initially bare Mo(100), then modified (added F: 10.1 per nm²), recoil ejection of Mo from the surface, kick along the outward normal to the Mo atom, which has 9 Mo-Mo and 2 Mo-F bonds to the surface and lies 1.43 Å below the highest atom, 0.79 nm² cell at 0 K, one trajectory after a recoil of 9.609 eV / r2SCAN molecular dynamics / peak retarding force on the recoiling molybdenum atom 6.40 eV/Å / vertical distance risen by Mo at the point of strongest force 0.49 angstrom / exit angle relative to the surface normal as the molybdenum breaks free 0 ° / in-plane Ek of the Mo recoil as it escapes the surface 0.00 eV / E_kin of the slab at the instant the ejected Mo clears the surface 0.62 eV / Δr_max of the slab atoms as the ejected Mo comes clear 0.35 angstrom